Simulation summary

| Formula | Space group | Theory | Wulff-shape surface energy Σγ_hkl A_hkl/ΣA_hkl [J/m²] | Equilibrium morphology flatness | Degree of elongation of the equilibrium particle shape | Sphericity of the equilibrium crystal shape | Formation energy E_f of 5 nm NPs [eV/atom] |
|---|---|---|---|---|---|---|---|
| ZrVSi | I4/mmm | r2SCAN meta-GGA | 2.16 | 1.123 | 1 | 0.93 | -0.509 |